First-principles data

Task: estimate the r2SCAN+rVV10 result for the reaction H(g) + SiH3* → SiH2* + H2(g) (abstraction by a radical) at a surface C atom on 4H-SiC(000-1) slab with the remaining surface sites capped by H atoms (with H bonded to a neighboring C, cell area 0.98 nm²) (remark: the saddle may be that of another motion; charges from the smooth valence density).
Answer: Bader charge of the reacting Si atom at the transition state 2.63 e

Q: What does r2SCAN+rVV10 give for tetragonal (P42/nmc) HfO2 with Ge on 18.8% of the cation sites (stress-free, one quasi-random Hf26Ge6O64 cell) (remark: not checked against measurements; the tetragonal cell is distorted, and is tetragonal only on average)?
A: The Hill bulk modulus is 176 GPa and the Hill shear modulus is 63 GPa.

Q: What does HSE06 on r2SCAN geometries give for an In atom (neighbours O at 2.11, 2.14, 2.14, 2.20 and 2.22 Å; nearest metal Zn at 2.99 Å; 5.42 Å from the defect) at an O vacancy (charge +1; the missing O was bonded to 1 In, 1 Ga and 2 Zn; nearest metals Zn at 1.9 Å, Ga at 2.0 Å, In at 2.5 Å, Zn at 2.9 Å and Ga at 3.7 Å) in amorphous InGaZnO4 (cooled at 3 K/ps) (remark: a learned potential made the glass; this form is never the stable one in HSE06)?
A: The net s spin on the atom (in its PAW sphere) is 0.003 electrons, the net p spin on the atom (in its PAW sphere) is 0.001 electrons and the net d spin on the atom (in its PAW sphere) is 0.001 electrons.

Task: estimate the rev-vdW-DF2 result for titanium incorporated substitutionally at one lattice site 4.0 Å into ferromagnetic nickel from its (111) surface (remark: this method missed its lab check on pure metals).
Answer: substitution energy (Ti taken from solid Ti, Ni returned to ferromagnetic solid Ni) -1.56 eV

Q: What does hybrid DFT (HSE06) give for interstitial H near the interfaces of the Si(001)/SiO2/Hf0.5Zr0.5O2 stack (2.0 Å into the amorphous Hf0.5Zr0.5O2 from interface 3, the second interface of SiO2 with Hf0.5Zr0.5O2, bonded to 1 O at charge +1, bonded to 1 Hf + 1 Zr at charge -1) (remark: one site in one model; shallow levels aren't counted; its depth differs with its charge)?
A: The stable charge with the Fermi level at the VBM of Si is 1 e and the stable charge with the Fermi level at the CBM of Si is -1 e.

Task: estimate the one-shot HSE06 on r2SCAN+rVV10 orbitals and geometries result for a freestanding ZnO thin film with (10-10) orientation and 6 cation layers derived from the wurtzite structure (P63mc) (p(2×1) cell, clean slab) (remark: not checked against measurements; the k-mesh can miss a band edge).
Answer: electron affinity (from the bulk band edge, mean of both faces) 4.74 eV

Task: estimate the HISS result for V_O + 2 F near the a-Al2O3/a-InGaZnO4 interface (d_int = 1.6 Å (in a-InGaZnO4, from interface #2)) (remark: one site in one model; shallow levels aren't counted).
Answer: stable charge across the gap of amorphous InGaZnO4 0.00 e

Task: estimate the r2SCAN+rVV10 result for a wurtzite Al0.67Sc0.33N(0001) film sandwiched between two Al(111) electrodes under short-circuit boundary conditions (8 cation planes thick, ordered alloy with zigzag chains of the rarer cation, fcc Al strained to fit the film, abrupt single-domain model, with 1/3 N added for each outermost cation at its top interface, polarized away from the top interface) (remark: not checked against measurements; an electrode reconstructed).
Answer: out-of-plane zero-field polarization of the structure in the film's middle (counted from the layered hexagonal structure) 108.0 μC/cm², electric displacement field in the film's middle 108.9 μC/cm² and out-of-plane strain in the film's middle (relative to the bulk at the same in-plane lattice) 0.1 %

Q: What does LC-ωPBE-D3(BJ)/SMD//B3LYP-D4 give for the aqueous reaction Si(NH2)(OH)2-N(SiH3)2 + HF2⁻ (Si–N scission, SiN_x cluster model) (microsolvated by 3 extra waters, 1 mol/L etchant, associative route) (remark: this method missed its lab check; probably overstates the barrier, as another protonated group would leave first; ωB97M-V's Si-N barriers are far below those from measured etch rates)?
A: The Gibbs energy barrier at 25 °C (largest rise from the reactants or any minimum reached first) is 62.6 kJ/mol and the log10 of the Eyring rate per bond in s⁻¹ (25 °C, 1 mol/L of etchant) is 1.8.

Task: estimate the DFT (r2SCAN) result for an extra Rh atom in hydrogenated amorphous silicon nitride (SiN:H) with 20% H (charge +1, mean over cells) (remark: the glass is a bond-switching model).
Answer: Bader charge of Rh (at the start of migration) -0.21 e, net spin moment (at the start of migration) 0 μB, distance from Rh to its nearest atom (at the start of migration) 1.55 Å and strain energy of the glass (at the start of migration) 3.98 eV

Q: What does HSE06-D3//r2SCAN+rVV10 give for Hf(NEt2)4 adsorbed on β-Si3N4(0001) with 6.0 F and 6.0 NH per nm² (coverage 0.67 per nm², intact) (remark: not checked against measurements)?
A: The adsorption energy (negative if bound) is -0.95 eV.

Q: What does PBE0-D3(BJ)//ωB97X-D3(BJ) give for the gas-phase ion-pair formation e⁻ + Ru(CO)2(PMe3) → Ru(CO)2⁻ + PMe3⁺ + e⁻ (remark: not checked against measurements)?
A: The thermochemical threshold energy at 0 K is 8.18 eV.